First-principles data

Calculations on the etch step (*O)3SiBr + HCl(g) → (*O)2SiBrCl + *OH (HCl breaking the Si-O back bond) on α-cristobalite SiO$_{2}$(101) surface with 4.9 single silanols/nm² (1.63 nm² surface cell) with transition-state theory on HSE06-D3(BJ)//r2SCAN+rVV10 (remark: r2SCAN+rVV10 missed its lab check on barriers) yield a log10 k (k in s⁻¹, reaction from the adsorbed state, 25 °C) of -20.4, a log10 k (k in s⁻¹, reaction from the adsorbed state, 250 °C) of -6.5 and a log10 k (k in s⁻¹, reaction from the adsorbed state, 600 °C) of 0.9.